When a neutral vacant In site (site 2 of 7) in In7GaTe2Se6 (No. 6) (cell size N_atoms = 32) is calculated with HSE06+D3(BJ), the computed largest gap near E_F is 0.953 eV and the computed energy gap between occupied and unoccupied states is 0.000 eV. We ran HSE06 on N replacing O (site 5 of 6) in CdZn5O6 (No. 8) (dopant: N, 16.7%) and found that its computed largest gap near E_F is 0.760 eV and its computed energy gap between occupied and unoccupied states is 0.000 eV.